DFT results

Q: What does TASK on r²SCAN geometries give for Ga-site-doped InGaZnO₄ (R3m, Sb/(Sb + Ga) = 4 at.%, N_Sb = 4.9×10²⁰ cm⁻³) (crystal with Ga and Zn in separate layers, periodic array of neutral dopants, at the undoped r2SCAN lattice, no spin-orbit coupling) (remark: not checked against measurements)?
A: The computed mean energy of the Sb s level in the gap (above the valence band edge) is 1.97 eV, the computed bottom of the Sb s level in the gap (above the valence band edge) is 1.83 eV, the computed top of the Sb s level in the gap (above the valence band edge) is 2.00 eV, the filling of the Sb s level in the gap is 100 % and the share on Sb of the Sb s level in the gap is 32 %.

Q: What does TASK on r²SCAN geometries give for Sb-substituted InGaZnO₄ (R3m, 11.1% of the Zn sublattice, 1.4×10²¹ cm⁻³) (crystal with Ga and Zn in separate layers, periodic array of neutral dopants, at the undoped r2SCAN lattice, no spin-orbit coupling) (remark: not checked against measurements)?
A: The computed mean energy of the Sb s level in the gap (above the valence band edge) is 1.45 eV, the computed bottom of the Sb s level in the gap (above the valence band edge) is 1.19 eV, the computed top of the Sb s level in the gap (above the valence band edge) is 1.52 eV, the filling of the Sb s level in the gap is 100 % and the share on Sb of the Sb s level in the gap is 30 %.

Q: What does HSE06 on r²SCAN geometries give for Sb-substituted InGaZnO₄ (R3m, 25% of the Ga sublattice, 3.1×10²¹ cm⁻³) (crystal with Ga and Zn in separate layers, periodic array of neutral dopants, at the undoped r2SCAN lattice, no spin-orbit coupling) (remark: not checked against measurements)?
A: The computed mean energy of the Sb s level in the gap (above the valence band edge) is 2.14 eV, the computed bottom of the Sb s level in the gap (above the valence band edge) is 1.96 eV, the computed top of the Sb s level in the gap (above the valence band edge) is 2.35 eV, the filling of the Sb s level in the gap is 100 % and the share on Sb of the Sb s level in the gap is 34 %.

Q: What does LAK on r²SCAN geometries give for Ga-site-doped InGaZnO₄ (R3m, Sb/(Sb + Ga) = 6.25 at.%, N_Sb = 7.7×10²⁰ cm⁻³) (crystal with Ga and Zn in separate layers, periodic array of neutral dopants, at the undoped r2SCAN lattice, no spin-orbit coupling) (remark: not checked against measurements)?
A: The computed mean energy of the Sb s level in the gap (above the valence band edge) is 1.73 eV, the computed bottom of the Sb s level in the gap (above the valence band edge) is 1.64 eV, the computed top of the Sb s level in the gap (above the valence band edge) is 1.78 eV, the filling of the Sb s level in the gap is 100 % and the share on Sb of the Sb s level in the gap is 31 %.